DFT results

Within SOGGA11, Sr2Y2Au2Se3S3 [Pm] (remark: doubtful: the cell and its end members may not have kept one structure) is found to have an energy of mixing ΔE_mix (reference states: SrYAuSe3 and SrYAuS3, both in space group P21/m) of 21.66 meV/atom.